{"compound": "Tb2Ni2Sn(100)", "space_group": "P4/mbm", "system": "7.2 Å film", "method": "PBEsol+SOC", "magnetic moment [μB per atom]": 2.38}